With r²SCAN, we obtain for Re6AlGe in Pm-3, no. 200 a frequency of the lowest Γ-point optical mode (negative values denote imaginary frequencies) of 41.44 cm⁻¹.